compound, system, method, remark, adsorption energy prior to reaction (negative values indicate binding) [eV], reaction energy from separated reactants to separated products at the most favorable site found [eV]
α-cristobalite SiO₂(101) surface with 4.9 single silanol groups/nm², "reaction O-SiH2(NEt2)* + H2O2 → O-SiH2(OOH)* + HNEt2 (co-reactant's ligand exchange; following O-H* + SiH2(NEt2)2 → O-SiH2(NEt2)* + HNEt2; the grafted Si is bonded to one O of the surface), 1.63 nm² supercell", HSE06-D3(BJ)//r2SCAN+rVV10, not checked against measurements, -0.64, -0.33